First-principles data

AFQMC on cohesion (with the RPA's size correction) run on BaCuTeF (P4/nmm, no. 129) finished: E_coh (AFQMC) = 4.31 eV atom⁻¹, ratio of the correlation contribution to the total cohesive energy = 35 %
r2SCAN run on Mg4Mn3Ga3 (R3) finished: volumetric mass density = 4.48 g/cm³, cohesive energy E_c = 2.63 eV atom⁻¹, total DOS at the Fermi energy = 0.422 per eV per atom
r2SCAN run on Zn2MoSiN4 (Cm, no. 8) finished: formation energy per atom = -0.6 eV atom⁻¹
r2SCAN run on Sc4B (R-3m, no. 166) (remark: the magnetic order is undecided) finished: max. atomic moment = 0.60 μ_B, magnetization = 0.01 T, magnitude of the spin polarisation of the Fermi-level density of states = 2 %, energy advantage of parallel spin alignment over the best alternative arrangement = -6.1 meV per magnetic atom
HSE06 run on CsK2Si2NH4F20 (P21, no. 4) finished: computed energy gap = 6.6 eV
r²SCAN+U+rVV10 run on LiCrSi2O6 pyroxene (C2/c, no. 15) finished: G-modulus = 79 GPa, E = 198 GPa
r2SCAN run on Zn2AuInO4 (R3m, no. 160) finished: volumetric mass density = 7.96 g/cm³, energy relative to competing phases = 14 meV per atom
r2SCAN run on K3LiMg2Mn2Zn7P8Te (Cm, no. 8) finished: net magnetic moment μ = 0.0 μB/atom
PBEsol run on Ni9Sn (P4/mmm) finished: computed energy gap = 0.0 eV
r2SCAN run on RuIr3 (Pm-3m, no. 221) finished: formation energy per atom = 0.0 eV atom⁻¹
r²SCAN+U run on Fe3InRh2O9 (R-3c, no. 167) finished: bulk modulus B = 205 GPa
r2SCAN run on Fe3Ga4Al3 (Im-3m) finished: max. atomic moment = 2.15 μ_B, magnetization = 0.12 T, magnitude of the spin polarisation of the Fermi-level density of states = 16 %, energy advantage of parallel spin alignment over the best alternative arrangement = -43 meV per magnetic atom
r²SCAN+rVV10 run on LaAlSiS5 (Cc, no. 9) finished: formation energy per atom = -1.5 eV atom⁻¹
r²SCAN+U run on HgNi8O9 (R-3m, no. 166) finished: volume per atom = 10 Å³/atom
r2SCAN run on CoNi2B (Pnma) finished: bulk modulus B = 239 GPa
r2SCAN run on SrZnS2 (Pca21, no. 29) finished: formation energy per atom = -1.7 eV atom⁻¹
r²SCAN+rVV10 run on CBi2 (P2/m, no. 10) finished: volumetric mass density = 9.00 g/cm³, energy relative to competing phases = 39 meV per atom, cohesive energy E_c = 4.23 eV atom⁻¹, total DOS at the Fermi energy = 0.09 per eV per atom
r2SCAN run on AlB2-type manganese diboride finished: G-modulus = 165 GPa, E = 387 GPa
r²SCAN+rVV10 run on Mn3Se2S (Pmmn, no. 59) finished: max. atomic moment = 4.26 μ_B, magnetization = 0.00 T, energy advantage of parallel spin alignment over the best alternative arrangement = -205 meV per magnetic atom
r2SCAN run on Pb2ScOsO6 (R3, no. 146) finished: bulk modulus B = 29 GPa
r2SCAN run on Rh2O3(II)-type iron sesquioxide finished: net magnetic moment μ = 0.0 μB/atom [experiment: Fe2O3 (γ, Fd-3m): saturation moment per atom = 0.49 μB (approximate)]
r2SCAN run on CoIr (R-3m, no. 166) finished: net magnetic moment μ = 0.0 μB/atom
r2SCAN run on WGa (Pbcm) finished: net magnetic moment μ = 0.0 μB/atom
r2SCAN run on Mn2FeO3 (Ibam), (011) surface finished: γ_surf = 0.8 J/m2
r2SCAN run on ScTh2PN2S (R3m) finished: formation energy per atom = -2.0 eV atom⁻¹
PBEsol run on VRh2Be (Fm-3m) finished: net magnetic moment μ = 0.0 μB/atom
r2SCAN run on HfV2Co (P4mm, no. 99) finished: computed energy gap = 0.0 eV
HSE06 run on CaY2OTe3 (Imm2, no. 44) finished: computed energy gap = 2.0 eV
r2SCAN run on NaCr3Se5 (Cmcm) finished: bulk modulus B = 62 GPa
PBEsol run on CoBe3O (P-4m2, no. 115), (101) surface plane, nonmagnetic calculation (remark: perhaps lowered by a distortion) finished: γ_surf = 2.4 J/m2
r2SCAN run on VCr2CAs (Cmcm, no. 63) finished: net magnetic moment μ = 0.0 μB/atom
r2SCAN run on Ba3SrTi2Tc2O12 (Pn-3m) finished: max. atomic moment = 1.56 μ_B, magnetization = 0.00 T, energy advantage of parallel spin alignment over the best alternative arrangement = -110 meV per magnetic atom